DFT results

| Compound | Symmetry | Functional | Remark | Wiedemann–Franz estimate of κe at room temperature [W/(m K)] | Bulk-to-shear modulus ratio | Longitudinal sound velocity vL [km/s] | Transverse sound velocity [km/s] | Mean sound speed [km/s] | ΘD [K] | Minimum lattice thermal conductivity [W/(m K)] |
|---|---|---|---|---|---|---|---|---|---|---|
| GeSc4Se3 | I4/mmm, tetragonal | r²SCAN | metallic, and in good metals electrons carry most of the heat | 30 | 1.53 | 5.68 | 3.36 | 3.72 | 404 | 0.92 |
| AgAl2LaZn | I-4m2, tetragonal | r²SCAN | metallic, and in good metals electrons carry most of the heat | 48 | 1.88 | 4.80 | 2.67 | 2.98 | 322 | 0.75 |